DFT results

| formula | space group | method | remark | energy of formation [eV per atom] |
|---|---|---|---|---|
| Cd5ZnS4Te2 | Pmm2 | vdW-DF | - | -0.71 |
| Y6GaAs2 | P-62m | PBEsol | - | -0.79 |
| OTi2Zn | Cmcm, No. 63 | LDA | doubtful: it includes the strain energy of another functional's geometry | -1.60 |
| TiNb2Ru6Al3 | Immm | PBEsol | - | -0.68 |
| GaIn3O16V4 | C2, No. 5 | HSE06 | - | -2.08 |
| Mo13V2 | P-1, No. 2 | HSE06 | doubtful: it includes the strain energy of another functional's geometry | -0.07 |
| FeNi2 | I4/mmm, No. 139 | LDA | doubtful: it includes the strain energy of another functional's geometry | -0.02 |
| CaIr2Zn4 | I4/mmm, No. 139 | HSE06 | doubtful: it includes the strain energy of another functional's geometry | -0.30 |